Zr8Ni21 (P-1): calculated and measured properties

### Band gap
| source | value | notes |
|---|---|---|
| expt. | 0 eV | Ni21Zr8 type, a metal, no gap |
| DFT (r2SCAN) | 0.00 eV | calculated |